Calculated properties

Q: What does SG4 give for Ti3S5Te [P31m, trigonal] (on the lattice of Hf3S5Te) (remark: doubtful: the gap is so narrow that the bands may be inverted)?
A: The hole eff. mass (directional harmonic avg.) is 0.771 m₀.

Q: What does DFT (r2SCAN) give for InO [P41212, tetragonal]?
A: The hole eff. mass (directional harmonic avg.) is 4.938 m₀, the G_Hill is 18.43 GPa, the Young's modulus (Voigt–Reuss–Hill average) is 50.41 GPa, the elastic tensor component C11 is 65.28 GPa and the elastic tensor component C12 is 54.33 GPa.

Task: estimate the hybrid DFT (HSE06) result for LaLiF4 [P4/mmm, tetragonal] (remark: doubtful).
Answer: hole eff. mass (directional harmonic avg.) 2.751 m₀

Task: estimate the SOGGA result for K4InBrCl4 [Cm, monoclinic] (+2.4% biaxial strain in the (001) plane).
Answer: hole eff. mass (directional harmonic avg.) 1.060 m₀